[HSE06] Ca2GaPt7Si3 (space group No. 119), La substitutional on Ca (LaCa), 1-in-4 replacement: density of states within about 0.4 eV of the Fermi level = 0.260 states/eV per atom